Calculated properties

## Mo0.25W0.75Se2 on MoSeS
HSE06 with r2SCAN's spin-orbit shift results
calculated band gap of MoSeS: 1.94 eV
calculated band gap of Mo0.25W0.75Se2: 1.74 eV